First-principles data

O-terminated TiN(111) (1 ML of O on the sites of the next N layer, with H on one third of the O atoms), surface O atom (bonded to 3 Ti, and to C of the adsorbate; 0.1 Å above the adsorbate-free surface's top heavy atom) beside reacted CF2 (turned into CHF2 (with H from the slab, on O)), coverage 1.08 × 10¹⁴ cm⁻² by RPBE ΔSCF on r²SCAN+rVV10 geometries (remark: its lab check passed, but had no case like this; an idealized termination; other products may be lower) => core-level O 1s binding energy (from the Fermi level, calibrated to one measured line) 532.99 eV
Al cluster of 3 atoms on β-Si3N4(10-10) carrying 4.5 NH2/nm² and 4.5 NH/nm², most stable cluster geometry obtained, surface reaction not included by r²SCAN+rVV10 (remark: this method missed its lab check; the flat form isn't level) => energy per atom relative to the bulk metal 1.48 eV, binding energy per atom against free atoms (positive if bound) 2.26 eV